Lu2CoGa3 (P-3m1)
functional: r²SCAN
Ga 4s orbital occupancy per atom: 1.0
normalized first moment of the occupied Ga 4s projected density of states about E_F: -7.01 eV
Ga 4p orbital occupancy per atom: 2.3
normalized first moment of the occupied Ga 4p projected density of states about E_F: -3.11 eV

ordered Mg2.5Zn0.5Cu2 (P4/mmm)
functional: r²SCAN
Cu 3d orbital occupancy per atom: 9.9
normalized first moment of the occupied Cu 3d projected density of states about E_F: -3.19 eV
Zn 3d orbital occupancy per atom: 10
normalized first moment of the occupied Zn 3d projected density of states about E_F: -7.75 eV

SrPbSn2Cl8 (P-1)
functional: r2SCAN+rVV10
Cl 3p orbital occupancy per atom: 5.5
occupied Cl 3p band centre relative to the VBM: -2.29 eV

teepleite (Na2[B(OH)4]Cl)
functional: r²SCAN
Cl 3p orbital occupancy per atom: 5.7
occupied Cl 3p band centre relative to the VBM: -1.54 eV

CuAu-ordered Ga0.5Al0.5N
functional: r²SCAN
Ga 4s orbital occupancy per atom: 0.7
occupied Ga 4s band centre relative to the VBM: -6.96 eV
Ga 4p orbital occupancy per atom: 1.0
occupied Ga 4p band centre relative to the VBM: -2.90 eV
Al 3p orbital occupancy per atom: 0.8
occupied Al 3p band centre relative to the VBM: -3.04 eV

LiAc2NbO6 (P21/c)
functional: r²SCAN
Ac 6d orbital occupancy per atom: 1.1
occupied Ac 6d band centre relative to the VBM: -2.25 eV
Ac 5f orbital occupancy per atom: 0.4
occupied Ac 5f band centre relative to the VBM: -1.66 eV
Nb 4d orbital occupancy per atom: 2.5
occupied Nb 4d band centre relative to the VBM: -3.18 eV

UCl3F (C2/m)
functional: r2SCAN+rVV10
U 6d orbital occupancy per atom: 1.5
occupied U 6d band centre relative to the VBM: -4.43 eV
U 5f orbital occupancy per atom: 2.8
occupied U 5f band centre relative to the VBM: -0.96 eV
Cl 3p orbital occupancy per atom: 5.2
occupied Cl 3p band centre relative to the VBM: -3.13 eV

C16H18Br2Sn (P21)
functional: r2SCAN+rVV10
Br 4p orbital occupancy per atom: 5.4
occupied Br 4p band centre relative to the VBM: -1.46 eV

CaIr2GeSi (I4mm)
functional: r²SCAN
Si 3p orbital occupancy per atom: 3.0
normalized first moment of the occupied Si 3p projected density of states about E_F: -4.43 eV

V4WRu (Cmmm)
functional: r²SCAN
V 3d orbital occupancy per atom: 3.9
normalized first moment of the occupied V 3d projected density of states about E_F: -1.75 eV
W 5d orbital occupancy per atom: 5.2
normalized first moment of the occupied W 5d projected density of states about E_F: -2.32 eV
Ru 4d orbital occupancy per atom: 7.3
normalized first moment of the occupied Ru 4d projected density of states about E_F: -3.15 eV

RaHf(PO4)2 (C2/m)
functional: r²SCAN
Hf 5d orbital occupancy per atom: 1.7
occupied Hf 5d band centre relative to the VBM: -4.00 eV
P 3p orbital occupancy per atom: 1.0
occupied P 3p band centre relative to the VBM: -4.76 eV
O 2p orbital occupancy per atom: 5.1
occupied O 2p band centre relative to the VBM: -2.49 eV

La6In2Ga (P-62m)
functional: r²SCAN
In 5p orbital occupancy per atom: 2.2
normalized first moment of the occupied In 5p projected density of states about E_F: -1.05 eV
Ga 4s orbital occupancy per atom: 1.2
normalized first moment of the occupied Ga 4s projected density of states about E_F: -5.71 eV
Ga 4p orbital occupancy per atom: 2.2
normalized first moment of the occupied Ga 4p projected density of states about E_F: -1.16 eV

In2Sn2Se5 (C2/m)
functional: r2SCAN+rVV10
In 5s orbital occupancy per atom: 1.0
occupied In 5s band centre relative to the VBM: -7.10 eV
In 5p orbital occupancy per atom: 1.6
Sn 5s orbital occupancy per atom: 1.8
occupied Sn 5s band centre relative to the VBM: -6.37 eV
Sn 5p orbital occupancy per atom: 1.8

Ba4Nb2TeO12 (R3m)
functional: r²SCAN
Ba 5p orbital occupancy per atom: 5.9
occupied Ba 5p band centre relative to the VBM: -10.24 eV
Nb 4d orbital occupancy per atom: 2.7
occupied Nb 4d band centre relative to the VBM: -3.34 eV
Te 5s orbital occupancy per atom: 0.7
occupied Te 5s band centre relative to the VBM: -8.89 eV

Y3Mg2RhIr2Sn (Amm2)
functional: r²SCAN
Sn 5s orbital occupancy per atom: 1.4
normalized first moment of the occupied Sn 5s projected density of states about E_F: -8.20 eV
Sn 5p orbital occupancy per atom: 2.9
normalized first moment of the occupied Sn 5p projected density of states about E_F: -3.39 eV

K2NiRh2O6 (C2/m)
functional: r2SCAN+U
O 2p orbital occupancy per atom: 4.9
occupied O 2p band centre relative to the VBM: -3.68 eV